Simulation summary

formula	space group	system	theory	remark	result
Y2(BF4)F5	P21/m	-	r2SCAN+rVV10	-	magnetic moment 0.00 μB per atom
RbFeSiO4	P63	start: r²SCAN	spin-polarised G₀W₀@r2SCAN	-	margin from the conduction edge up to the lowest empty d level by G0W0 from r2SCAN 0.00 eV
cubic MgTe	I-43m	(411) facet	r2SCAN+rVV10	-	surface energy 0.38 J/m²
Ba4Mn3O10	Cmce	-	r²SCAN	-	density 6.11 g/cm³; energy above competing phases -10 meV/atom; cohesive energy 5.39 eV/atom
Mg5Ni2O8	Immm	start: r²SCAN	spin-polarised G₀W₀@r2SCAN (with r2SCAN+U's spin-orbit coupling added)	-	band gap by G0W0 from r2SCAN with spin-orbit coupling 2.46 eV; splitting of the conduction edge between the spins by G0W0 from r2SCAN with spin-orbit coupling 0.00 eV; margin from the conduction edge up to the lowest empty d level by G0W0 from r2SCAN with spin-orbit coupling 0.00 eV
monoclinic Y3GaO6	P21/m	-	r²SCAN	-	magnetic moment 0.00 μB per atom
orthorhombic Nb2V5MnSiB4	Imm2	spin polarisation off	r²SCAN	-	formation energy -0.54 eV per atom
cubic Rb6BaI8	Fm-3m	(100) facet	r²SCAN	may be polar	surface energy 0.19 J/m²
tetragonal Hf5Co8Rh2In5	I4/m	-	r²SCAN	-	shear modulus 87 GPa; Young's modulus 219 GPa
tetragonal FeAl2Ge	P42/mnm	(112) facet	r²SCAN	-	surface energy 1.32 J/m²
tetragonal Heusler Pt2MnGa	-	(102) facet	r²SCAN	-	work function 4.45 eV
LaHfSbO5	C2/m	-	r2SCAN+rVV10	-	theoretical least direct gap 2.41 eV
monoclinic Bi4O5S	P2/c	-	r2SCAN+rVV10	-	formation energy -1.20 eV per atom
tetragonal MgNb3Fe2Co2Al16	P4/mmm	-	r²SCAN	-	formation energy -0.33 eV per atom
triclinic BaHg2(AsO4)2	P-1	(010) facet	r²SCAN	-	surface energy 0.42 J/m²
tetragonal ZnMnSn2N4	I-4	(101) facet	r2SCAN+rVV10	-	surface energy 1.67 J/m²